First-principles data

formula	symmetry	system	theory	1D u_rms (Cs, 298 K, PBEsol) [Å]
orthorhombic CsNaTe₃Th	Cmcm	element: Cs	PBEsol, harmonic	0.185
orthorhombic CsLiTe₃Th	Cmcm	element: Cs	PBEsol, harmonic	0.170